Compound  Symmetry  Case  Functional  Remark  γ_surf [J/m²]
hexagonal Fe3 La1 Pt2  P6/mmm, hexagonal  (21-31) slab  r2SCAN meta-GGA  -  1.52
rhombohedral K1 N2 Ta1  R-3m, rhombohedral  (10-11) slab  r2SCAN meta-GGA  -  0.80
orthorhombic O2 W1  Pbcn, orthorhombic  (001) slab  r2SCAN+U  -  1.43
Na3VO4  Pmn21  (010) surface  r2SCAN meta-GGA  -  0.42
Zr8N5  P-4m2  (201) surface  r2SCAN meta-GGA  -  2.01
rhombohedral Lu1 O2 Rb1  R-3m, rhombohedral  (0001) slab  r2SCAN meta-GGA  -  0.63
monoclinic N6 Sr1 W2 Zr1  C2/c, monoclinic  (110) slab  r2SCAN meta-GGA  perhaps lowered by a distortion  1.19
monoclinic Cu1 O4 Re1  P2₁/c, monoclinic  (10-3) slab  r2SCAN+U+rVV10  -  0.45
hexagonal Au1 N2 Re1  P-6m2, hexagonal  (11-22) slab  r2SCAN meta-GGA  -  2.12
monoclinic Ba1 O9 Si4  C2/m, monoclinic  (100) slab  r2SCAN meta-GGA  -  0.53
orthorhombic Au3 Ba1 Cs1  Pmmn, orthorhombic  (001) slab  r2SCAN meta-GGA  -  0.13
cubic Os8 Sc3 Sn2 Ta3  Pm-3m, cubic  (111) slab  r2SCAN+rVV10  -  3.14
triclinic K3 O4 Sb1  P-1, triclinic  (10-1) slab  r2SCAN+rVV10  -  0.51
monoclinic Sm₂(O₂)(SeO₃)₂·2H₂O  P2₁/c, monoclinic  (100) slab  r2SCAN+rVV10  -  0.51
tetragonal Be1 Li1 O4 V1  I-4, tetragonal  (101) slab  r2SCAN meta-GGA  -  0.74
tetragonal Cs1 O2 Sc4 Si1 Te2  P4/mmm, tetragonal  (001) slab  r2SCAN meta-GGA  -  0.26
orthorhombic N4 W1 Y2  Pnma, orthorhombic  (021) slab  r2SCAN meta-GGA  -  1.66
hexagonal As1 Si1 Zr2  P6₃/mmc, hexagonal  (10-10) slab  r2SCAN meta-GGA  -  1.16
monoclinic Ca5 O10 Si2  P2₁/c, monoclinic  (10-2) slab  r2SCAN meta-GGA  may be polar  1.15
Ca2Ge7O16  P-4b2  (110) surface  r2SCAN meta-GGA  -  1.15
LiMg4GaF12  I41md  (101) surface  r2SCAN meta-GGA  -  0.84
monoclinic Cu1 N3 Si2  Cc, monoclinic  (021) slab  r2SCAN meta-GGA  may be polar  2.24
rhombohedral Al7 Mn1 Ta4  R-3m, rhombohedral  (01-12) slab  r2SCAN meta-GGA  -  1.94
hexagonal Be1 Co3 Ge3 Ni2  P6₃/mmc, hexagonal  (10-16) slab  r2SCAN meta-GGA  -  1.46